Calculated properties

rev-vdW-DF2 gives a SiF<sub>2</sub>I surface species on C54-TiSi<sub>2</sub>(131) with Si and Ti in the outermost layer (axis lengths a < b < c) a shortest interfacial Si–Ti bond, adsorbate Si to surface Ti of 2.53 Å, a shortest interfacial F–Ti bond, adsorbate F to surface Ti of 2.08 Å, a shortest interfacial I–Ti bond, adsorbate I to surface Ti of 2.83 Å, a longest F-Si bond length in the adsorbate of 1.76 Å and an intra-adsorbate Si–I bond length of 2.81 Å.